Simulation summary

crystal	symmetry	case	theory	result
Th2O3Te	P4/nmm, no. 129	-	r²SCAN+rVV10	volume per atom 18.9 Å3/atom
Ir8Zn4GaSi3	P4/mmm, no. 123	H at an interstitial site (H_i)	r2SCAN meta-GGA	binding energy for single-H insertion -0.62 eV; relaxation volume of one H interstitial 6.2 Å^3; total magnetic moment of the cell with one extra H atom relative to the pristine cell 0.00 μ_B